DFT results

Within DFT (PBEsol), Na2AgAsS4 (I-4) is found to have a bulk modulus of 31 GPa.